First-principles data

F-terminated m-HfO2(-111) (18.3 F nm⁻²), surface Hf atom (bonded to 5 F and 3 O; 2.1 Å below the adsorbate-free surface's top heavy atom) beside reacted HfI4 (split into HfI3 (on F) and I (on Hf)), surface coverage 0.76 nm⁻²
functional: r2SCAN ΔSCF on r2SCAN+rVV10 geometries
remark: its lab check passed, but had no case like this; the surface is metastable, as it has a lower form; other products may be lower; less sure for a transition metal in a compound
core-level Hf 4f7/2 binding-energy shift (relative to the substrate's own line): 0.43 eV
initial-state part of the Hf 4f7/2 shift (relative to the substrate's own line): 0.07 eV
final-state (screening) part of the Hf 4f7/2 shift (relative to the substrate's own line): 0.36 eV